{"formula": "NaAuZnO₂", "sg": "I4mm, No. 107", "case": "at 7.5 GPa", "xc": "PBE+D3(BJ)", "mean density of states in a window of roughly ±0.2 eV centred on EF [states/eV per atom]": 0.135}
{"formula": "MnIn₄", "sg": "Im-3m, No. 229", "xc": "PET-OMat-S (machine-learned potential)", "cell volume per atom [A^3/atom]": 24}
{"formula": "SrO", "sg": "P4/nmm, No. 129", "observed": "SrO (NaCl type, Fm-3m): smallest direct gap 5.79 eV (single crystal, 2 K, direct gap at X point)", "xc": "hybrid DFT (HSE06)", "calculated lowest direct bandgap [eV]": 5.028}
{"formula": "cubic perovskite BaZrO₃", "case": "started as R3m", "observed": "density 6.26 g/cm³ (cubic, theoretical density), a = 4.191 Å (cubic)", "xc": "DFT (PBEsol)", "volumetric mass density [g/cm³]": 6.240, "average distance from each atom to its closest neighbor [angstrom]": 2.269, "lattice constant a [angstrom]": 4.191, "minimum nearest-neighbour distance for Zr [angstrom]": 2.095}